r2SCAN+D3(BJ)-ATM gives Cs4RuO4(001) surface in I4/m, no. 87 (t_film = 8.8 Å) (remark: not the ground state) a total magnetic moment per atom of 0.2 μ_B/atom.
GGA-PBEsol predicts that FeCo4 in R-3m has a total magnetic moment per atom of 1.9 μ_B/atom. In the lab, Fe0.2Co0.8 (alloy) shows a saturation moment per atom of 1.95 μB.
GGA-PBEsol gives RaRhF6(11-20) surface in R-3m, no. 166 (t_film = 11.4 Å) a total magnetic moment per atom of 0.1 μ_B/atom.
GGA-PBEsol predicts that Hf2CrIr in P4/mmm, no. 123 has a total magnetic moment per atom of 0.2 μ_B/atom.
GGA-PBEsol predicts that NiCu(10-10) surface in P63/mmc, no. 194 (t_film = 8.6 Å) has a total magnetic moment per atom of 0.2 μ_B/atom.
LDA+SOC predicts that the (110) surface of CoNi3Cu2 in P4mm (3.5 Å film) has a total magnetic moment per atom of 0.6 μ_B/atom.
HSE12s predicts that Ca2MnBr6 in C2/m has a total magnetic moment per atom of 0.6 μ_B/atom.
r2SCAN+rVV10 gives MnCr2TaO8 in Cmmm, no. 65 (remark: not the ground state) a total magnetic moment per atom of 0.7 μ_B/atom.
r²SCAN gives the (001) surface of FeCoNi in Pnma (11.2 Å film) (remark: doubtful: the cells may differ in a second way, such as a distortion that only some of them made, so their differences needn't come from the stated change) a total magnetic moment per atom of 1.9 μ_B/atom.
r²SCAN predicts that UCu2P2 in P-3m1, no. 164 has a total magnetic moment per atom of 0.4 μ_B/atom.
r²SCAN predicts that AgCo4MnSe8 in F-43m, no. 216 has a total magnetic moment per atom of 0.3 μ_B/atom.
r²SCAN predicts that BaMnP2S8 in P-3 has a total magnetic moment per atom of 0.2 μ_B/atom.
HSE gives Ni5Ge(110) surface in Cmme, no. 67 (t_film = 6.0 Å) a total magnetic moment per atom of 0.7 μ_B/atom.
r²SCAN predicts that NiPbF6(10-10) surface in R-3, no. 148 (t_film = 6.0 Å) has a total magnetic moment per atom of 0.2 μ_B/atom.
optB88-vdW predicts that HfFe2Al in Immm, no. 71 has a total magnetic moment per atom of 0.2 μ_B/atom.
optB86b-vdW+SOC gives MnFe2ZnN in P4/mmm a total magnetic moment per atom of 1.2 μ_B/atom.
HSE gives RuCo2Ni3Al6 in Pmm2, no. 25 a total magnetic moment per atom of 0.1 μ_B/atom.
r2SCAN+D3(BJ)-ATM gives the (110) surface of TiAu3Zn2 in P4/mmm (4.3 Å film) a total magnetic moment per atom of 0.3 μ_B/atom.
GGA-PBEsol gives Fe13InGa2 in Amm2, no. 38 a total magnetic moment per atom of 1.8 μ_B/atom.
HISS predicts that PdNi5(11-20) surface in P-6m2, no. 187 (t_film = 5.1 Å) has a total magnetic moment per atom of 0.8 μ_B/atom.
HSE gives Hf2TiGa2(100) surface in P4/mbm, no. 127 (t_film = 3.5 Å) a total magnetic moment per atom of 0.7 μ_B/atom.
r²SCAN gives MnRu5Al10 in I4mm, no. 107 a total magnetic moment per atom of 0.2 μ_B/atom.
HSE gives La3FeC3(001) surface in Cmcm, no. 63 (t_film = 10.9 Å) a total magnetic moment per atom of 0.3 μ_B/atom.
HSE predicts that MgCoO3(10-11) surface in R-3, no. 148 (t_film = 8.1 Å) has a total magnetic moment per atom of 0.4 μ_B/atom.
r²SCAN predicts that Nb2Co2In(100) surface in P4/mbm, no. 127 (t_film = 3.5 Å) has a total magnetic moment per atom of 0.7 μ_B/atom.
GGA-PBEsol gives the (101) surface of VIr2 in I41/amd (3.7 Å film) a total magnetic moment per atom of 0.0 μ_B/atom.
r2SCAN+rVV10 predicts that Ta3Nb2Fe(010) surface in Cmmm, no. 65 (t_film = 13.5 Å) (remark: doubtful) has a total magnetic moment per atom of 0.1 μ_B/atom.
mBEEF predicts that YMnFeSi2 in I-4m2, no. 119 has a total magnetic moment per atom of 0.6 μ_B/atom.
GGA-PBEsol predicts that the (101) surface of VCo4Al5 in P4/mmm (5.5 Å film) has a total magnetic moment per atom of 0.3 μ_B/atom.
r²SCAN gives VSn2(0001) surface in P6422, no. 181 (t_film = 9.7 Å) a total magnetic moment per atom of 0.8 μ_B/atom.
BLYP gives a thin (110)-oriented layer of VIrCuGa (~10 Å thick) a total magnetic moment per atom of 0.2 μ_B/atom.
HSE12s predicts that the (10-10) surface of WCoGe in P-62m (20.7 Å film) (remark: doubtful: the cells may be in different spin or electronic states, so their differences needn't come from the stated change) has a total magnetic moment per atom of 0.6 μ_B/atom.